Task: estimate the r2SCAN result for orthorhombic Ca2NiIrZn intermetallic (space group Imm2).
Answer: Re ε_r at 633 nm wavelength -1.9 and ε_2 at 633 nm 13

Q: What does r2SCAN+U+rVV10 give for triclinic thallium iron chloride (Tl3Fe2Cl8) (space group P-1)?
A: The E_f is -1.12 eV atom⁻¹.